Calculated properties

Within r2SCAN, the (001) surface of HfTiGe (I4/mmm) (7.4 Å film) is found to have a nearest-neighbor distance averaged over all atoms of 2.697 Å, a slab thickness between the outermost nuclei of 4.890 Å and a minimum distance between any two atoms of 2.673 Å.

Within LDA+SOC, the (100) Rh2CeGe2 surface (I4/mmm) (thickness t = 8.2 Å) (remark: doubtful: it includes the strain energy of another functional's geometry) is found to have a surface formation energy of 1.79 J/m2.

Within vdW-DF-cx, a rhodium atom occupying a zinc lattice site in B1 zinc(II) oxide (1 out of 16) (remark: doubtful: it includes the strain energy of another functional's geometry) is found to have a substitution energy E<sub>sub</sub> of 3.31 eV.

Within HSEsol, AsCu<sub>4</sub> (#87) is found to have a DOS within ~0.2 eV of E<sub>F</sub> of 0.232 states/eV per atom.